Calculated properties

CuSbSe (#62) | optB86b-vdW | magnetic moment per atom: 0.00 μB/atom
AgFe2InTe4 (I-42m) | r2SCAN+rVV10 | B_0: 47 GPa
tetragonal Ruddlesden-Popper Sr3Hf2O7 (#139) | HSE06 | calculated E_gap: 5.27 eV
AgBi5Nb4O18 (#8) | r2SCAN+rVV10 | G: 52 GPa | modulus of elasticity in tension: 128 GPa
LuFe4B (#191) | r2SCAN | magnetic moment per atom: 1.40 μB/atom [measured: saturation moment per atom 0.87 μB (CeCo4B type, 4.2 K)]
LiPtZn3(151) (#63) | r2SCAN | workfunction: 4.36 eV
LiMo2O4 (#74) | r2SCAN+U | magnetic moment per atom: 0.00 μB/atom
SrCaP2(11-20) (#189) | r2SCAN | surface energy per unit area: 0.78 J m⁻²
YAl3O6 (#15) | r2SCAN | magnetic moment per atom: 0.00 μB/atom
Co10Ge3O16 (#166) | r2SCAN+U | G: 79 GPa | modulus of elasticity in tension: 206 GPa
BeCdSi2P4 (#121) | AFQMC on cohesion (with the RPA's size correction) | cohesive energy from auxiliary-field quantum Monte Carlo: 3.84 eV per atom | fraction of the cohesive energy due to electron correlation: 46 %
NbMn2NiP2 (#26) | r2SCAN | ρ: 7.02 g/cm³ | energy above the convex hull of competing phases: 30 meV/atom | atomization energy per atom: 4.77 eV per atom | DOS(E_F): 0.57 per eV per atom